rev-vdW-DF2 run on vanadium occupying one Mo lattice site in 2H-MoS2 (free-standing monolayer, εxx = εyy = +4%) (remark: not checked against measurements) finished: neutral formation energy from bcc V and bcc Mo = 0.05 eV
r²SCAN+rVV10 run on O_ad on free-standing ML 2H-WS2 at 2% tensile biaxial strain (remark: not checked against measurements) finished: formation enthalpy of the neutral defect with respect to O2(g) = -0.47 eV
r²SCAN+rVV10 run on Re_W defect in a free-standing 2H-WSe2 monolayer (remark: a lower bound, as the guest's own compounds aren't counted; not checked against measurements) finished: defect formation energy in the neutral charge state, W-rich limit, hcp Re reference = 1.55 eV, defect formation energy in the neutral charge state, Se-rich limit, hcp Re reference = -0.07 eV